rev-vdW-DF2 predicts that the elementary step Ru(C2H5)Cl(CO)3* + H* → RuCl(CO)3* + C2H6* on Al/Ru-terminated RuAl(110) has a breaking Ru-C bond distance at the TS of 3.79 Å, a C···H distance in the TS geometry (bond making) of 3.01 Å, a TS imaginary mode frequency with a frozen slab (absolute value) of 95 cm^-1, a Bader charge on the adsorbate in the transition state (net) of -2.77 e and a ΔZPE‡ (forward) of -0.11 eV.
rev-vdW-DF2 predicts that the reaction Ru(C2H5)Cp(CO)2* → Ru(C2H5)(CO)2* + (Cp)* on Ru(0001) precovered with 7.5 CO per nm² (A = 1.59 nm²) (remark: DFT didn't follow the whole path) has a breaking Ru-C bond distance at the TS of 2.25 Å, a TS imaginary mode frequency with a frozen slab (absolute value) of 79 cm^-1, a Bader charge on the adsorbate in the transition state (net) of -0.81 e and a ΔZPE‡ (forward) of -0.13 eV.